Computed values

MoO₂I₂* + Si* → MoO₂I* + SiI* on Mo(111)
functional: harmonic transition-state theory on rev-vdW-DF2
remark: this method missed its lab check on barriers; a bond is so stretched that an adsorbate may be little more than its pieces; no saddle, and the path may rise further; a reactant or product has no intact minimum
log10 of the forward rate constant in s⁻¹ (200 °C, per site at unit coverages): -1.4
log10 of the forward rate constant in s⁻¹ (300 °C, per site at unit coverages): 1.0
log10 of the forward rate constant in s⁻¹ (400 °C, per site at unit coverages): 2.7

reaction Ru(EtCp)2* → Ru(cyclo[C(CH2CH3)CCHCHCH])(EtCp)* + H* on Ru(10-15) precovered with 1.2 (EtCp) per nm², 1.69 nm² surface supercell
functional: harmonic transition-state theory on optB88-vdW//rev-vdW-DF2
remark: the same calculation in rev-vdW-DF2 missed its lab check on clean surfaces' barriers; an adsorbate's ring lies on the surface, and has nearly left its metal; an adsorbed state may be short-lived; may be too fast, as any rise to the separated fragments isn't counted
log10 of the forward rate constant in s⁻¹ (200 °C): 7.9
log10 of the forward rate constant in s⁻¹ (300 °C): 8.7
log10 of the forward rate constant in s⁻¹ (400 °C): 9.3

AlH₃I* dissociation to AlH₃* + I* on the (110) face of Al-terminated D0₂₃ (ZrAl3-type) ZrAl₃
functional: harmonic transition-state theory on RPBE//rev-vdW-DF2
log10 of the forward rate constant in s⁻¹ (200 °C): 11.6
log10 of the forward rate constant in s⁻¹ (300 °C): 11.7
log10 of the forward rate constant in s⁻¹ (400 °C): 11.8
log10 of the backward rate constant in s⁻¹ (300 °C, per site at unit coverages): 8.2

*Rh(CH₂CHCH₂)₃ → *Rh(CH₂CHCH₂)₂(CH₂CHCH) + *H on CH₂CHCH₂*-precovered Rh(111), 1.9 CH₂CHCH₂* nm⁻², 1.57 nm² surface supercell
functional: harmonic transition-state theory on r2SCAN+rVV10//rev-vdW-DF2
remark: the same calculation in rev-vdW-DF2 missed its lab check on clean surfaces' barriers; the barrier may be far too high, as the path may not begin at the reactant's lowest pose; the slab's lower magnetic state isn't used; may be too fast, as any rise to the separated fragments isn't counted
log10 of the forward rate constant in s⁻¹ (200 °C): 2.8
log10 of the forward rate constant in s⁻¹ (300 °C): 4.7
log10 of the forward rate constant in s⁻¹ (400 °C): 6.1

surface step Hhfac(a) → hfac(a) + H(a) on an Ir(100) slab, Hhfac: hexafluoroacetylacetone (enol), hfac: hexafluoroacetylacetonate
functional: harmonic transition-state theory on RPBE//rev-vdW-DF2
log10 of the forward rate constant in s⁻¹ (200 °C): 6.2
log10 of the forward rate constant in s⁻¹ (300 °C): 7.5
log10 of the forward rate constant in s⁻¹ (400 °C): 8.5
log10 of the backward rate constant in s⁻¹ (300 °C, per site at unit coverages): 4.5
log10 of the reaction probability per collision from the gas (300 °C): -8.7

decomposition of CHNH* to CH* + NH* on Al(CH₃)-covered Al/Ni-terminated NiAl(110) at 5.3 Al(CH₃)/nm², 0.94 nm² surface supercell
functional: harmonic transition-state theory on RPBE//rev-vdW-DF2
log10 of the forward rate constant in s⁻¹ (200 °C): -0.7
log10 of the forward rate constant in s⁻¹ (300 °C): 1.8
log10 of the forward rate constant in s⁻¹ (400 °C): 3.5